[r2SCAN+rVV10] clean W(110) surface, Cl atom (in ClSi; bonded to Si) of the adsorbed product of the step SiH2Cl2 → SiH2Cl* + Cl*, θ = 0.88 nm⁻² (remark: the product may have lower forms): bond length Cl-Si = 2.05 Å, height above the adsorbate-free surface's top heavy atom = 3.9 Å
[rev-vdW-DF2] the reaction CH2NH2* → CH2NH* + H* on Si-terminated HfSi(210) (axes b < c < a) (remark: not checked against measurements): reaction energy (each species adsorbed separately) = -0.19 eV
[dielectric-dependent range-separated hybrid r2SCAN] missing Ge atom in free-standing puckered monolayer GeSe (remark: one charge is never the lowest in HSE06 (negative U); a charge is only barely stable; such values missed their lab check): transition level above valence band (0/-1) = 1.43 eV, transition level below conduction band (0/-1) = 1.22 eV, transition level relative to the vacuum level (0/-1) = -4.08 eV
[r2SCAN+rVV10] Br-terminated Si(001)-(2×1), neutral Ge atom on Si's site, periodic surface cell, 2.36 nm²: mean length of the Ge atom's bonds to the host (in the top atomic layer) = 2.42 Å, mean length of the Ge atom's bonds to the host (in the second atomic layer) = 2.40 Å, mean length of the Ge atom's bonds to the host (in the third atomic layer (between the dimer rows)) = 2.41 Å, mean length of the Ge atom's bonds to the host (in the third atomic layer (under a dimer row)) = 2.38 Å, mean length of the Ge atom's bonds to the host (in the fourth atomic layer (between the dimer rows)) = 2.41 Å, mean length of the Ge atom's bonds to the host (in the fourth atomic layer (under a dimer row)) = 2.37 Å
[r2SCAN+rVV10//rev-vdW-DF2] reaction Mo(N(CH3)2)(NH2)* → Mo(N(CH3)2)* + NH2* on Mo/N-terminated β-Mo2N(001) (remark: the same calculation in rev-vdW-DF2 missed its lab check): activation barrier from the adsorbed reactant = 1.07 eV
[B3LYP-D4/C-PCM] neutral aqueous hydrolysis of In(OH)F(H₂O)–NHIn(OH)₂(H₂O) (a cluster mimicking InN) at the In–N bond, hydrolyzed in pure water, 3 more waters included explicitly (remark: this method missed its lab check; the metal has fewer neighbors than in many solids, so may react far more easily than its film; the metal may hold too few waters; ωB97M-V's barriers on metals are below measured ones; forms with a further bridge, which can be much lower, were left out): Gibbs energy rise at 25 °C (between the two points that set ωB97M-V's barrier) = 61.6 kJ/mol
[r2SCAN+rVV10//rev-vdW-DF2] adlayer of acac on Al-terminated θ-CuAl2(001), 1.46 nm² cell, acac: acetylacetonate (remark: not checked against measurements; the surface itself rearranges; lies above a mixture of thinner and denser layers in rev-vdW-DF2; may be too high, as it was run without spin): mean formation energy per adsorbate (2.1 per nm², against CH4(g), H2O(g) and H2(g)) = 3.04 eV
[optB88-vdW//rev-vdW-DF2] splitting of adsorbed Ta(NH₂)Cl₂ into adsorbed Ta(NH₂)Cl and one chlorine adatom on the nitrogen-terminated (101̄1) plane of epsilon-phase TaN (remark: this method puts whole depositions too far uphill): reaction energy (each species adsorbed separately) = -0.54 eV
[HSE06 ΔSCF on r2SCAN geometries] amorphous InGaO_x (In/Ga = 2/1), In atom (with a share of the trapped electrons; neighbours O at 2.08, 2.12 and 2.22 Å; nearest metal In at 2.79 Å; 1.71 Å from the defect) at an O vacancy (charge 0; the missing O was bonded to 3 In and 1 Ga; nearest metals In at 1.7 Å, In at 2.0 Å, Ga at 2.2 Å, In at 2.7 Å and Ga at 3.3 Å) (remark: not checked against measurements; a learned potential made the glass; includes a lasting rearrangement of the glass): core-level In 3d binding-energy shift (relative to its element's mean in the defect-free film) = -0.14 eV
[r²SCAN] non-crystalline In–Ga–Zn oxide with [In]:[Ga]:[Zn] = 2:2:1, O atom (bonded to 2 In, 1 Ga and 1 Zn; to 1 In, 1 Ga and 1 Zn without the defect; 3.89 Å from the defect) at interstitial H (charge -1; as a hydroxyl; nearest metals Ga at 2.5 Å, In at 2.7 Å, Ga at 3.2 Å, In at 3.2 Å and Ga at 3.5 Å) (remark: not checked against measurements; a learned potential made the glass; it may ionize in a larger cell; metals trap two of the electrons, and in HSE06 such forms are almost never as stable as charge +1; includes a lasting rearrangement of the glass; without the cell's charged background, about 0.2 eV higher per unit of positive charge; with the core hole its sign may differ): initial-state O 1s binding-energy shift (relative to its element's mean in the defect-free film) = 0.48 eV, initial-state O 1s binding-energy shift (relative to the same atom without the defect) = 0.09 eV
[DD-PBE0 on HSE06 geometries] wurtzite AlN, N interstitial (Nᵢ), -2 charge state, S = 1/2, symmetry close to Cs (remark: this charge is never the stable one): net spin on all the Al atoms = 0.07 electrons, net spin on all the N atoms = 0.93 electrons
[PBE0-D3(BJ)//ωB97X-D3(BJ)] gaseous WOCl4(PMe3), name: tetrachlorooxo(trimethylphosphine)tungsten (remark: not checked against measurements): vertical ionization energy = 9.40 eV, adiabatic ionization energy (the cation is in loosely held pieces) = 8.27 eV, vertical electron affinity = 2.79 eV, adiabatic electron affinity = 3.17 eV, anion vertical detachment energy = 3.47 eV
[GGA-PBEsol] BaHg [No. 221], geometry optimized at the r²SCAN level: product ρλ of resistivity and mean free path (constant mean free path) = 14.7 ×10⁻¹⁶ Ω m²
[r2SCAN-D4//ωB97X-D3(BJ)] gas-phase ion-pair formation e⁻ + Ni(CO)2(CNMe) → Ni(CO)2⁺ + CNMe⁻ (as loosely held pieces) + e⁻, CNMe: methyl isocyanide (remark: not checked against measurements; the double hybrid and the other functionals disagree): thermochemical threshold energy at 0 K = 10.25 eV
[r2SCAN with HSE06 band edges] BN [F-43m], interstitial C (remark: a lower state may be missing; such peaks were too low in GaN): emission peak if radiative (electron capture at charge +1) = 2.56 eV
[scalar-relativistic r2SCAN] B–Au pair (neutral atoms, isolated), spin-polarized (unrestricted), lowest state found: expectation value of S² (0.2 Å apart) = 2.01, expectation value of S² (0.25 Å apart) = 2.01, expectation value of S² (0.3 Å apart) = 2.01, expectation value of S² (0.35 Å apart) = 2.02, expectation value of S² (0.4 Å apart) = 2.02, expectation value of S² (0.45 Å apart) = 2.02